Calculated properties

r2SCAN+rVV10 gives the band of the rock of CH3 bonded to Si (mixed with the antisymmetric Si-C stretch of CH3 bonded to Si; the 3rd highest in wavenumber of 3 such; 3 modes per cell) at the reacting site after the step SiMe3(NMe2) → SiMe3* + NMe2* on Ru(0001) + 1/4 ML O (hcp hollows, 2×2) (supercell cross-section 1.0 nm²) (remark: such values missed their lab check in r2SCAN+rVV10; the product may have lower forms) a harmonic wavenumber of the lowest mode in the band of 662 cm⁻¹ and a harmonic wavenumber of the highest mode in the band of 695 cm⁻¹.

PBEsol on HSE06 geometries predicts that a pair made of substitutional Te on the As site and a Ga vacancy (TeAs–VGa) in GaAs (charge -1, spin 1/2, about Cs symmetry, nucleus: As with 3 Ga at 2.42 to 2.45 Å, 3.68 Å from the atom with the most spin, mean of 2 alike) (remark: sensitive to the k-mesh) has an arsenic-75 quadrupolar coupling constant C$_{Q}$ of -49.4 MHz and a Voronoi spin population of the atom of 0.049 electrons.

r2SCAN with a full core hole predicts that an O atom (neighbours In at 2.07 Å (which has 5 O), In at 2.14 Å (5 O), In at 2.16 Å (6 O)) in amorphous In2O3 (defect-free, quenched sample 7, 1 eV broadening, energy scale calibrated to ZnO's measured peak) (remark: not checked against measurements; a learned potential made the glass) has an O K-edge σ$_{abs}$ at peak 1 of 3 of 1.15 Mb, a peak absorption cross section at the oxygen K edge (2nd peak out of 3) of 0.76 Mb and an absolute height of the 3rd of 3 oxygen K-edge absorption peaks of 0.46 Mb.

DFT (PBEsol) predicts that the band of the symmetric C-H stretch of CH3 bonded to Ga (2 modes per cell) at the reacting site after the step Hf-O-H* + GaMe3 → Hf-O-GaMe2* + CH4 (earlier: HfCl4 binds at O-H and loses Cl as HCl, then H2O replaces the grafted group's Cl with OH, releasing HCl (three times)) on α-cristobalite SiO2(101) with 4.9 single silanols per nm² (1.6 nm² cell) (remark: not checked against measurements; the product may have lower forms) has an infrared intensity I$_{⊥}$ (per cell, field perpendicular to the surface plane) of 4.0 km/mol.

optB88-vdW on rev-vdW-DF2 geometries predicts that an ordered monolayer of the thiol C6H6S (R-SH → RS* + H*, R = phenyl, H* on a surface anion) on pristine (010) surface of β-Ga$_{2}$O$_{3}$ (remark: not checked against measurements; the uncoated surface has a lower, rebuilt form; a small difference, which magnifies errors) has an energy change per molecule added on taking the packing density from 1.46 to 2.91 per nm² (negative if energy is released) of -2.3 eV and an energy change per molecule added on taking the packing density from 2.91 to 4.37 per nm² (negative if energy is released) of -1.8 eV.

RPBE on rescaled PBEsol geometries gives a free-standing 2.94 nm thick (100) film of Ni (Fm-3m) (17 atomic layers, 300 K, current along [011]) (remark: not checked against measurements) a ballistic-limit G/W (chemical potential shift Δμ = -0.2 eV) of 55.8 G₀/nm, a ballistic-limit G/W (chemical potential shift Δμ = -0.1 eV) of 57.7 G₀/nm, a ballistic-limit G/W (chemical potential shift Δμ = +0.1 eV) of 60.3 G₀/nm and a ballistic-limit G/W (chemical potential shift Δμ = +0.2 eV) of 52.7 G₀/nm.

rev-vdW-DF2//r2SCAN+rVV10 predicts that the ligand transfer F* + Ga(CH3)3 → CH3* + GaF(CH3)2, which hands CH3 to a top Hf atom (originally bonded to 5 F and 3 O) on fluorinated m-HfO$_{2}$($\bar{1}$11), F areal density 18.3 × 10¹⁴ cm⁻² (1.31 nm^2 surface supercell) (remark: r2SCAN+rVV10 missed its lab check on barriers; a lower path may exist; a more strongly bound state lies off this path; the starting site has a lower form; the surface is metastable, as it has a lower form) has an effective barrier including desorption, defined as the largest rise from any state to a later state of 1.38 eV.

rev-vdW-DF2 predicts that the band of the antisymmetric Si-C stretch of CH3 bonded to Si (mixed with the Al-O stretch of OH bonded to two Al; rock of CH3 bonded to Si; 2 modes per cell) at the reacting site after the step O-H* + SiMe3(NMe2) → O-SiMe3* + HNMe2 on hydroxylated α-Al$_{2}$O$_{3}$(0001) slab bearing 15.3 bridging OH per square nanometer of surface (supercell cross-section 1.4 nm²) (remark: the product may have lower forms) has a mean internuclear distance r of the bonds taking part in the stretch of 1.890 Å.

RPBE gives diffusion of the pair of substitutional Sn and a vacancy on Si sites in bulk fluorite NiSi2 (remark: not checked against measurements) a migration energy barrier of 1.29 eV.

HSE06-D3(BJ)//r2SCAN+rVV10 with a ωB97M-V cluster correction gives the etch step (*Ge)2GeF2 + HF(g) + H2O(g) → (*Ge)GeF3 + *GeH + H2O(g) (HF breaking the Ge-Ge back bond, with H2O as the proton's relay; once the site has reacted with 1 HF) on (111)-oriented germanium in which every top surface atom carries one H atom (supercell cross-section 1.25 nm²) (remark: not checked against measurements) an energy change on co-adsorbing the two unreacted molecules (negative means bound) of -0.88 eV, an E$_{rxn}$ (non-interacting products minus non-interacting reactants) of -0.10 eV, an adsorbed product complex energy with respect to the isolated reactants of -0.28 eV and a desorption energy of the gas-phase product of 0.18 eV.

HSE06 hybrid DFT gives Ge on Al's site next to O on N's site in wurtzite AlN (P63mc) (charge +1, spin 1/2, about Cs symmetry, nucleus: Al with 4 N at 1.87 to 1.90 Å, 3.09 Å from the atom with the most spin, mean of 2 alike) (remark: this charge is never the stable one; the isotropic part lacks core polarization) an aluminum-27 A-tensor principal value closest to zero of 19.4 MHz, an aluminum-27 A-tensor principal value ranked second by magnitude of 19.6 MHz and a largest-magnitude principal value of the ²⁷Al hyperfine tensor of 24.2 MHz.

r2SCAN meta-GGA gives monolayer Al$_{2}$Se$_{3}$ in the α-In$_{2}$Se$_{3}$ structure (relaxation started from the polar configuration with the tetrahedral metal site below the octahedral one) (remark: not checked against measurements) an a of 3.762 Å, a distance between the top and bottom atomic planes of 6.20 Å, a z of the middle anion minus the mean metal z of 0.356 Å, a 2D electric polarization along the upward surface normal of -17.14 pC/m and an electrostatic potential difference (top vacuum minus bottom vacuum) of -1.936 V.